Calculated properties

Formula & Case & Functional & Remark & Result \\
\hline
gaseous Zr(SiH3)4 & name: tetrakis(silyl)zirconium & ωB97M-V without VV10//ωB97X-D3(BJ) & not checked against measurements & mean static electronic polarisability 28.3 Å3 \\
amorphous HfO2 with 6.7 OH per nm² & reaction C4H12NSi* + H2 → C4H13NSi + H* at a full inhibitor layer of bis(dimethylamino)dimethylsilane (bound by SiMe2(NMe2)2 + H* → SiC4H12N* + C2H7N; 1.7 per nm²), 1.19 nm² cell, gas at 10 Pa & transition-state theory on r²SCAN+rVV10 & this method missed its lab check on layers' densities and losses; from a constrained structure, not a true saddle; one patch of a glass that a learned potential made; with estimated vibrations & log10 of the frequency factor for reaction of the adsorbed molecule in s⁻¹ at 250 °C 8.8; log k (base 10, k in s⁻¹) for the surface reaction from the adsorbed state at 250 °C -16.6 \\
C₂H₆ on NH-covered TiN(111) (θ = 1 ML NH, next-layer N sites) & non-dissociative adsorption, θ = 1.08 nm⁻² & r²SCAN+rVV10 & an idealized termination & closest nonbonded H···H contact between adsorbate and surface 2.18 Å; largest change in d(C–H) from the free to the adsorbed molecule 0.002 Å; largest change in d(C–C) from the free to the adsorbed molecule 0.001 Å \\
amorphous multicomponent oxide with In, Ga and Zn cations in a mole ratio of 5:1:3 & O atom (bonded to 3 In and 1 Zn; 2.56 Å from the defect) (the lower in shift of 2 such) at interstitial H (charge -1; as H on metal; nearest metals In at 1.9 Å, In at 1.9 Å, In at 2.5 Å, In at 2.8 Å and Zn at 3.3 Å) & DFT-r2SCAN & not checked against measurements; a learned potential made the glass; usually not the lowest form at this charge; without the cell's charged background, about 0.2 eV higher per unit of positive charge; with the core hole its sign may differ & initial-state O 1s core-level shift (CLS) from the mean O binding energy in the defect-free film -0.48 eV; ΔE_B(O 1s, initial state) with respect to the same site in the defect-free cell -0.17 eV \\